DFT results

According to HSE03, the (001) surface of Ba3SnCl2 (Immm) (13.7 Å film) (remark: doubtful: this k-mesh is coarse for a metal) has an ionization energy of 1.72 eV.
At the hybrid DFT (HSE06) level, the (100) surface of In3Al2Sb5 (Imm2) (4.5 Å film) shows an ionization energy of 5.32 eV.
At the DFT (PBEsol) level, the (100) surface of MgZn3O4 (I4/mmm) (8.5 Å film) shows an ionization energy of 4.89 eV.
According to SCAN, the (100) surface plane of AsB5P2Sb2 (C2, monoclinic) (11.5 Å film) has an ionization energy of 4.95 eV.